First-principles data

Calculations on L-SbOF [Pnma] with r²SCAN yield an enthalpy of formation of -1.88 eV atom⁻¹.
With r²SCAN, we obtain for AgCaTe2 [C2] an enthalpy of formation of -0.97 eV atom⁻¹.
With r2SCAN+rVV10, we obtain for BaC2 [P42/mnm] an enthalpy of formation of -0.02 eV atom⁻¹. Experimentally, BaC2 (I4/mmm) has a formation enthalpy of -18 kcal/mol, or -0.26 eV/atom (298 K).
With r²SCAN, we obtain for SrTe2Zn [Cc] (nonmagnetic calculation) an enthalpy of formation of -1.25 eV atom⁻¹.
Calculations on Ni2O5PdSn [P1] with r2SCAN+U+rVV10 yield an enthalpy of formation of -1.28 eV atom⁻¹.
With HSE06, we obtain for Na4Ni5O10 [P-1] an enthalpy of formation of -1.27 eV atom⁻¹.
Calculations on Fe8Ge2Si9 [P4/mmm] with r²SCAN yield an enthalpy of formation of -0.19 eV atom⁻¹.
With r²SCAN, we obtain for AlBa2N3Ni [P2_1/c] an enthalpy of formation of -0.88 eV atom⁻¹.
With r²SCAN, we obtain for Cs2SiZn [Cmcm] an enthalpy of formation of -0.08 eV atom⁻¹.
Calculations on O7Ta2W [P2_1/c] with r2SCAN+rVV10 yield an enthalpy of formation of -2.83 eV atom⁻¹.
Calculations on MgNiZrO4 [Pmma] with r2SCAN+U yield an enthalpy of formation of -2.82 eV atom⁻¹.
With r2SCAN+rVV10, we obtain for Bi2O4Se2 [C2/m] an enthalpy of formation of -0.94 eV atom⁻¹.
With r²SCAN, we obtain for CdPt4Th5 [Pbam] an enthalpy of formation of -1.01 eV atom⁻¹.
With r2SCAN+rVV10, we obtain for O5Pd2S [P2/m] an enthalpy of formation of -0.96 eV atom⁻¹.
With r²SCAN, we obtain for ordered Ba0.5Sr0.5HfN2 [Pbca] an enthalpy of formation of -1.53 eV atom⁻¹.
With r2SCAN+rVV10, we obtain for AgHgCl4 [P21/c] an enthalpy of formation of -0.68 eV atom⁻¹.
Calculations on CsN5Re2 [P321] with HSEsol yield an enthalpy of formation of 0.14 eV atom⁻¹.
With r2SCAN+rVV10, we obtain for Cu4I2O [C2] an enthalpy of formation of -0.30 eV atom⁻¹.
Calculations on CaS4Zn3 [P-42_1m] with r²SCAN yield an enthalpy of formation of -1.27 eV atom⁻¹.
Calculations on Mn2O7W [C2/c] with r2SCAN+U+rVV10 yield an enthalpy of formation of -1.93 eV atom⁻¹.
With r²SCAN, we obtain for CoMn2V3 [P-3m1] an enthalpy of formation of -0.14 eV atom⁻¹.
With r²SCAN, we obtain for Ag2CuHf [P4] an enthalpy of formation of -0.02 eV atom⁻¹.
With r²SCAN, we obtain for B3CoFe4 [Fmm2] an enthalpy of formation of -0.20 eV atom⁻¹.
Calculations on Ti2VSiP5 [C2/m] with r2SCAN+rVV10 yield an enthalpy of formation of -0.59 eV atom⁻¹.